PBE+D3(BJ) gives InGaS2 (P-6m2) a volume of 23.8 Å³ per atom. DFT (PBEsol) gives tetragonal SrSnO$_3$ (I4/mcm) (+1.5% uniaxial strain parallel to [001]) a mean transverse strain of -0.429 %. DFT (r2SCAN) gives V$_5$NiO$_9$F$_3$ (Cm) a net moment of 0.44 μB per atom. DFT (PBEsol) gives Ba2AuSbS4 (Pmmm) (at 0.5 GPa) a longest distance from Ba to its first shell of neighbours of 3.355 Å and a change in volume of -1.383 %.